Simulation summary

## hydroxylated α-cristobalite SiO₂(101) (4.9 single silanols/nm²), MoOCl4 adsorbed, 1.63 nm² cell
r2SCAN+rVV10 results
remark: not checked against measurements
E_ads of the molecule (negative = bound): -0.94 eV

## a-Si₃N₄ with 4.3 NH₂/nm² and 4.3 NH/nm², tetrakis(dimethylamido)hafnium adsorbed on a full inhibitor layer of butyltrihydroxysilane (bound by Si(nBu)(OH)3 + NH2* → SiC4H11O3* + NH3; 3.4 per nm²), 1.16 nm² cell
rev-vdW-DF2//r2SCAN+rVV10 results
remark: not checked against measurements; one patch of a glass that a learned potential made; the slab has a lower form
E_ads of the molecule (negative = bound): -0.67 eV

## clean (110) surface of tungsten, MoCl5 adsorbed on a full inhibitor layer of butyltrihydroxysilane (bound by Si(nBu)(OH)3 → SiC4H11O3* + ½ H2; 5.4 per nm²), 1.48 nm² cell
r2SCAN+rVV10 results
remark: not checked against measurements; the adsorbed precursor is ionized, so this holds only at about one per cell
E_ads of the molecule (negative = bound): -1.87 eV

## clean (0001) surface of ruthenium, tetrakis(dimethylamido)hafnium adsorbed on a full inhibitor layer of diethyl sulfide (bound by Et2S → C2H5S* + C2H5*; 2.5 per nm²), less one molecule per cell,, 1.57 nm² cell
rev-vdW-DF2//r2SCAN+rVV10 results
remark: not checked against measurements
E_ads of the molecule (negative = bound): -1.02 eV